## Hf (space group P6₃/mmc), under [10-10] uniaxial tensile stress
r2SCAN results
remark: past the first instability in r2SCAN
spacing of the Hf-Hf neighbours stretched most by the load at 7.5% strain in tension: 3.362 angstrom
spacing of the Hf-Hf neighbours stretched most by the load at 10% strain in tension: 3.419 angstrom
spacing of the Hf-Hf neighbours stretched most by the load at 12.5% strain in tension: 3.478 angstrom
spacing of the Hf-Hf neighbours stretched most by the load at 15% strain in tension: 3.538 angstrom
spacing of the Hf-Hf neighbours stretched most by the load at 17.5% strain in tension: 3.599 angstrom
spacing of the Hf-Hf neighbours stretched most by the load at 20% strain in tension: 3.662 angstrom